Calculated properties

Compound  Symmetry  System  Method  E(ε) − E(0) [meV per atom]  Mean in-plane stress (negative in compression) [GPa]
Pd₃Cu₂In₂  #166  (0001) in-plane biaxial strain of -1%  SevenNet-0 (machine-learned potential)  2.268  -2.243